| Formula | Space group | Functional | Reflectance (450 nm) [%] | Reflectance (550 nm) [%] | Reflectance (633 nm) [%] | Reflectance (650 nm) [%] |
|---|---|---|---|---|---|---|
| Pd2Cu5Al | Pbam | r2SCAN meta-GGA | 55 | 62 | 69 | 70 |
| VCoNiZn | F-43m | r2SCAN meta-GGA | 64 | 56 | 59 | 60 |
| CaLa6Se8 | Fm-3m | r2SCAN+rVV10 | 12 | 14 | 10 | 9 |
| TiCo4Si2 | P4_2/mnm | r2SCAN meta-GGA | 55 | 62 | 59 | 59 |
| Ba4Rh3C5 | C2/m | r2SCAN meta-GGA | 37 | 39 | 34 | 33 |
| SrAg2 | Imma | r2SCAN meta-GGA | 66 | 66 | 63 | 63 |
| Ni3AsSe | Pmc21 | r2SCAN meta-GGA | 47 | 57 | 57 | 58 |
| YMgCo2Ge2 | P-3m1 | r2SCAN meta-GGA | 36 | 42 | 48 | 49 |